Computed values

Crystal	Space group	Theory	Density [g/cm³]	Energy above competing phases [meV/atom]
Ba2Cu2O5	Pna21	r2SCAN+U	5.28	40